| compound | symmetry | functional | shear modulus of elasticity [GPa] | Young's modulus [GPa] |
|---|---|---|---|---|
| trigonal CuAl2SiBS7 | P31 | DFT (r2SCAN) | 28 | 70 |
| orthorhombic Ti8VReOs2B12 | Pmmm | DFT (PBEsol) | 226 | 533 |